With HSE06, we obtain for Mg2ZnN2 (space group P-4m2) a calculated min. direct gap of 1.99 eV.
Calculations on RbLiMnO2 (space group P-4m2) with r²SCAN yield a calculated min. direct gap of 0.38 eV.
Calculations on Cs3AuC4 (space group I-4m2) with HSE06 yield a calculated min. direct gap of 3.35 eV, a calculated density of 4.22 g/cm3 and a formation energy ΔE_cp relative to the most competing phases of 345 meV per atom.
Calculations on VClF2 (space group Pnma) with r²SCAN yield a calculated min. direct gap of 0.77 eV.